First-principles data

crystal; symmetry; case; method; remark; result
Zn-Ti co-doped wurtzite AlN with 8.33% Zn and 8.33% Ti on the cation sites; -; film orientation (0001), -2% biaxial strain, single quasi-random Al₄₀Zn₄Ti₄N₄₈ supercell, lowest unconstrained path located for switching 48 formula units; r2SCAN+rVV10; -; "volume per cation at the transition state 21.17 Å^3; c/a at the transition state 1.682; theoretical band gap Eg (at the transition state) 1.81 eV"
tungsten substituting for gallium near the interface of amorphous Al₂O₃ on amorphous InGaZnO₄; -; 2.6 Å deep in a-InGaZnO₄, measured from interface 2; HSE; "one site in one model; shallow levels aren't counted; includes a wider rearrangement of the stack"; charge state stable throughout the band gap of amorphous InGaZnO₄ 3 e
the reaction SiH3SiH2SiH2* → SiH2SiH2* + SiH3* on Ni/Si-terminated NiSi(010) (axes b < a < c); -; -; harmonic transition-state theory on rev-vdW-DF2; "this method missed its lab check on barriers; an adsorbate has partly split"; "log₁₀ of the forward rate constant kf (s⁻¹) at 200 °C 7.4; log₁₀ of the forward rate constant kf (s⁻¹) at 300 °C 8.4; log₁₀ of the forward rate constant kf (s⁻¹) at 400 °C 9.0"
H₃O⁺-mediated Si–N hydrolysis in the SiN_x cluster model SiF₃-NHSi(OH)₃ in aqueous acid; -; 3 additional explicit H₂O, etchant at 1 mol L⁻¹, alternative pathway (associative) rather than the lowest found; PBE0-D3(BJ)/SMD//B3LYP-D4; "this method missed its lab check; ωB97M-V's Si-N barriers are far below those from measured etch rates"; maximum Gibbs energy rise from the reactants or any minimum to a later transition state at 25 °C 54.8 kJ mol⁻¹
o-Hf₀.₅Zr₀.₅O₂ (Pca2_1) anion-doped with Se on 1.56% of the anion sublattice; -; σ = 0, Hf₁₆Zr₁₆O₆₃Se SQS (one configuration), monodomain, direction 1 = longest axis, direction 3 = +P defined from the fluorite structure; HSE; not checked against measurements; "e33 -1.32 C/m²; e31 -1.88 C/m²; e32 -1.45 C/m²; e15 -0.23 C/m²; e24 0.58 C/m²"
amorphous In-Ga-Zn oxide (In:Ga:Zn = 1:1:4); -; "Zn atom (bonded to 5 O; 2.59 Å from the defect) at interstitial H (charge -1; as a hydroxyl; nearest metals Zn at 2.3 Å, Zn at 2.5 Å, Zn at 2.5 Å, Zn at 2.6 Å and Zn at 2.9 Å)"; r²SCAN; "such values missed their lab check; a learned potential made the glass; metals trap two of the electrons, and in HSE06 such forms are almost never as stable as charge +1; includes a lasting rearrangement of the glass"; "⁶⁷Zn quadrupole coupling constant (C_Q) 14.8 MHz; electric field gradient asymmetry parameter 0.25"
Au (gold); No. 225; vacancy-B pair (V_{Au}–Bᵢ); r²SCAN; another form has nearly the same energy; "relaxation volume in a 216-site supercell 3.7 Å^3; minimum interatomic distance between the defect atom and Au 2.12 angstrom; distance from the B defect atom to the center of the vacant site 2.16 angstrom; Bader net charge of the boron atom forming the defect 0.55 e"
interstitial H near the interfaces of HfO₂ on an interfacial SiO₂ layer on Si(001); -; d = 2.8 Å into a-SiO₂ from the second SiO₂–HfO₂ interface (#3), bound to 1 O (q = +1) and to 1 Hf (q = -1); HISS; "one site in one model; shallow levels aren't counted"; "preferred charge state for a Fermi level at the Si valence-band edge 1 e; stable charge state at the Si CBM -1 e"
rhombohedral perovskite lanthanum aluminate; -; substitutional Mg impurity at the Al site (Mg_{Al}), growth conditions chosen to minimise the dopant's formation energy, chemical potentials of -4.85 eV (Mg) and -7.22 eV (Al) referenced to the elements; r2SCAN with HSE06 band edges + a polaron self-interaction correction; not checked against measurements; formation energy (charge 0, Fermi level at VBM) 1.57 eV
Q³ α-cristobalite SiO₂(101) surface (4.9 SiOH nm⁻²); -; band of the torsion of OH bonded to Si (one mode per cell) at the reacting site before the step O-HfCl3* + iPrOH → O-HfCl2(OiPr)* + HCl (earlier: HfCl4 binds at O-H and loses Cl as HCl), 1.6 nm² per periodic cell; GGA-PBEsol; such values missed their lab check in r2SCAN+rVV10; ν̃_harm 529 cm⁻¹
silicon nitride cluster model SiF₃-NHSiF₃ in the second intermediate state of its Si–N bond-breaking reaction with aqueous HF₂⁻; -; "3 further explicit waters, etchant at 1 mol/L, associative path; at this point: adduct"; B3LYP-D4/C-PCM; -; "internuclear distance of the scissile Si–N bond to the leaving group 1.745 angstrom; d(Si–O) of the new bond 1.684 angstrom; new bond–leaving group bond angle 124 °"
initially bare Co(0001), after adsorbing 1.6 H per nm²; -; 0.63 nm² cell; r2SCAN+rVV10; from a provisional projection; "initial-state average ICOHP of the back bonds to Co left unbroken, for surface Co that gains 1 added H neighbours -1.26 eV; average back-bond ICOHP to Co after surface modification (unbroken bonds, surface Co with 1 added H) -1.17 eV"
the reaction ScI3* + Al* → ScI2* + AlI* on Al/Sc-terminated Al3Sc(111) precovered with 16.4 Al per nm²; -; 1.16 nm² cell; rev-vdW-DF2; "this method missed its lab check on clean surfaces' barriers; the surface itself rearranges"; ΔETS relative to the clean surface (gas-phase reference for both) 0.12 eV
molybdenite (molybdenum disulfide); No. 194; O-F pair (O_{S}–F_{S}), 2H polytype, at the measured lattice, charge +1, C3v symmetry, atom: the defect's O, with 3 Mo and 1 F as neighbours; r²SCAN; -; "on-site force constant along the stiffest axis (all other atoms fixed) 15.9 eV/Å²; on-site IFC (intermediate axis, other atoms fixed) 14.2 eV/Å²; lowest eigenvalue of the single-atom Hessian (all other atoms frozen) 14.1 eV/Å²"
amorphous Ga-Zn oxide (Ga:Zn = 1:2); -; "Ga atom (neighbours O at 1.84, 1.86 and 1.91 Å; H at 1.58 Å; nearest metal Zn at 2.96 Å; 1.58 Å from the defect) at an O vacancy holding one H (charge +1; as H on metal; the missing O was bonded to 1 Ga and 3 Zn; nearest metals Ga at 1.7 Å, Zn at 2.2 Å, Zn at 2.3 Å, Zn at 2.6 Å and Zn at 3.4 Å)"; r²SCAN; "such values missed their lab check; a learned potential made the glass; the sign means little, as η is near 1"; "⁷¹Ga quadrupolar coupling constant C_Q 18.5 MHz; electric field gradient asymmetry parameter 0.99"
free-standing (111) slab of polar orthorhombic (Pca21) ZrO₂ with 6 cation layers; -; polarization along c, 1×2 surface cell, positive and negative polar surfaces bearing 2 OH⁻ and 2 H⁺ respectively, Y-doped (2 on Zr sites, with 1 O vacancy, per 92 Å² cell), dopants in the surface cation layer on the positive side; one-shot HSE06 on r2SCAN+rVV10 orbitals and geometries; the same calculation in r2SCAN+rVV10 missed its lab check; yttrium segregation energy with respect to the slab center (negative values favor segregation) -1.548 eV per Y
GaN (hexagonal, P63mc) with 2.78% Ti occupancy on the Ga site (1.2×10²¹ cm⁻³); -; periodic charge-neutral dopants, lattice of the undoped crystal from r2SCAN, site point group m, no spin-orbit coupling; TASK on r2SCAN geometries; "not checked against measurements; another form is close in energy, and other methods may prefer it; dopant states pin the Fermi level, so the carrier count is an estimate"; "EF relative to the CB edge (undoped host, rigid bands, equal number of added electrons) 0.286 eV; DOS at the Fermi level in the rigid-band approximation (undoped host, same electron density) 4.2e+20 per eV per cm³"
BN (boron nitride); No. 216; vacancy-Be pair (V_{N}–Be_{B}), charge -1, spin 1/2, about Cs symmetry, nucleus: N with 4 B at 1.54 to 1.57 Å, 4.08 Å from the atom with the most spin, mean of 2 alike; DD-PBE0 on HSE06 geometries; -; "¹⁴N isotropic hyperfine coupling constant 9.96 MHz; ¹⁴N anisotropic hyperfine constant b (A∥ = a + 2b) 1.11 MHz; ¹⁴N nuclear quadrupole coupling constant 0.23 MHz; Voronoi atomic spin population ρ 0.021 electrons"
H-saturated Si(100)-2×1 (two H per dimer, one on each Si); -; band of the Si-H stretch of SiH bonded to three Si (2 modes per cell) at the reacting site after the step Si-H* + CoCp2 → Si-C5H5* + CoH(C5H5), 1.2 nm² per periodic cell; GGA-PBEsol; "not checked against measurements; the product may have lower forms"; surface-normal component of the infrared intensity per cell 18 km/mol
gas-phase dissociation CrO2(OH)(OiPr) → CrO2(OiPr) + OH; -; -; B2GP-PLYP-D3(BJ)//ωB97X-D3(BJ); "not checked against measurements; the double hybrid and the other functionals disagree; spin-contaminated"; energy required to break the bond at T = 0 K 6.15 eV
OsAl; No. 221; substitutional Au impurity at the Os site (Au_{Os}), chemical potentials bounded by the elemental phases or spontaneous vacancy formation, competing compounds not considered; RPBE on r2SCAN geometries; not checked against measurements; "Au impurity formation energy in the Os-rich limit, referenced to bulk Au -0.18 eV; Au impurity formation energy in the Al-rich limit, referenced to bulk Au -0.91 eV"
Si dangling bond (backed by three Si) with added F near the interface of SiO2 on Si0.75Ge0.25(001) strained to Si; -; 0.8 Å deep in Si₀.₇₅Ge₀.₂₅, measured from interface 2; r²SCAN; "one site in one model; the site was built around H, so may be tight; a lower structure may be missing; not checked against measurements"; "F dissociation energy to an interstitial site 8.4 Å into Si₀.₇₅Ge₀.₂₅, EF at EV of Si₀.₇₅Ge₀.₂₅ (positive if bound) 2.63 eV; binding energy (positive if bound) relative to interstitial F 8.4 Å into the Si₀.₇₅Ge₀.₂₅, Fermi level at mid-gap of Si₀.₇₅Ge₀.₂₅ 2.91 eV; binding energy (positive if bound) relative to interstitial F 8.4 Å into the Si₀.₇₅Ge₀.₂₅, Fermi level at the CBM of Si₀.₇₅Ge₀.₂₅ 2.60 eV"
gallium zinc oxide (amorphous, 1 Ga per 1 Zn); -; "O atom (bonded to 1 Ga and 3 Zn; 3.99 Å from the defect) at interstitial H (charge +1; as a hydroxyl; nearest metals Zn at 2.4 Å, Ga at 2.4 Å, Zn at 2.4 Å, Ga at 2.6 Å and Zn at 3.0 Å)"; r²SCAN; "not checked against measurements; a learned potential made the glass; without the cell's charged background, about 0.2 eV higher per unit of positive charge; with the core hole its sign may differ"; "O 1s XPS binding energy shift (initial-state approximation) referenced to the mean of all O sites in the defect-free film 0.61 eV; O 1s binding energy shift without final-state effects, relative to the same atom in the absence of the defect 0.15 eV"
decomposition of surface-bound SiFCH₃ to surface-bound CH₃ and SiF on silicon-terminated Mo₅Si₃(110); -; -; harmonic transition-state theory on optB88-vdW//rev-vdW-DF2; the same calculation in rev-vdW-DF2 missed its lab check on barriers; "log₁₀ of the forward rate constant kf (s⁻¹) at 200 °C -4.1; log₁₀ of the forward rate constant kf (s⁻¹) at 300 °C -1.2; log₁₀ of the forward rate constant kf (s⁻¹) at 400 °C 0.8; log10 of the backward rate constant in site⁻¹ s⁻¹ at 300 °C and unit coverages 2.9"